Simulation summary

| Crystal | Symmetry | Method | Theoretical band gap [eV] |
|---|---|---|---|
| PoS2 | R-3m | DD-r²SCANH with spin-orbit coupling | 0.6 |